Computed values

When Li₂MnV₃O₈ (R3̄m, #166) (2 GPa) is calculated with LAK (remark: doubtful: it includes the strain energy of another functional's geometry), the H − H(R3m) is -0.72 meV per atom.

We ran PBEsol on wurtzite-derived ZnSiN₂ (5 GPa) and found that its H − H(R3m) is -313.2 meV per atom.

We ran r²SCAN on NaTaS3 (C2/m) (at 2 GPa) and found that its H − H(R3m) is -185.6 meV per atom.

We ran LDA on InTe (C2/m, #12) (1.5 GPa) (remark: doubtful: it includes the strain energy of another functional's geometry) and found that its H − H(R3m) is -45.71 meV per atom.